aminated (001)-oriented monoclinic HfO2 with surface densities of 3.8 nm⁻² for bridging NH2 and 3.8 nm⁻² for bridging OH, surface Hf atom (bonded to 6 O; 1.7 Å below the adsorbate-free surface's top heavy atom) beside reacted Hf(NMe2)4 (turned into C8H25HfN4 (with H from the slab, on N and O)), θ = 0.95 nm⁻² by HSE06 ΔSCF on r²SCAN+rVV10 geometries (remark: its lab check passed, but had no case like this; the surface is metastable, as it has a lower form; other products may be lower; less sure for a transition metal in a compound) => Hf 4f7/2 core-level shift with respect to the substrate line -0.43 eV